Simulation summary

With HSE06, we obtain for substitutional magnesium on the aluminum site neighboring substitutional nitrogen on the oxygen site in alpha-alumina (R-3c, no. 167) (charge -1, spin 1/2, about C1 symmetry, nucleus: Al with 1 N at 1.86 Å and 5 O at 1.86 to 2.01 Å, 1.86 Å from the atom with the most spin) (remark: the isotropic part lacks core polarization) a principal ²⁷Al hyperfine value (smallest in size) of -31.9 MHz, a principal ²⁷Al hyperfine value (middle in size) of -33.5 MHz and a principal ²⁷Al hyperfine value (largest in size) of -34.2 MHz. Calculations on substitutional titanium on the aluminum site in w-aluminum nitride (charge 0, spin 1/2, about Cs symmetry, nucleus: Al with 4 N at 1.88 to 1.90 Å, 3.03 Å from the atom with the most spin, mean of 2 alike) with HSE06 (remark: the isotropic part lacks core polarization) yield a principal ²⁷Al hyperfine value (smallest in size) of 15.1 MHz, a principal ²⁷Al hyperfine value (middle in size) of 15.8 MHz and a principal ²⁷Al hyperfine value (largest in size) of 17.9 MHz. With HSE06, we obtain for substitutional aluminum on the lanthanum site neighboring an oxygen self-interstitial in A-type lanthanum oxide (charge +1, spin 1/2, about C1 symmetry, nucleus: Al with 4 O at 1.80 to 1.84 Å, part of the defect, 2.33 Å from the atom with the most spin) (remark: the isotropic part lacks core polarization) a principal ²⁷Al hyperfine value (smallest in size) of -9.80 MHz, a principal ²⁷Al hyperfine value (middle in size) of -11.1 MHz and a principal ²⁷Al hyperfine value (largest in size) of -11.5 MHz.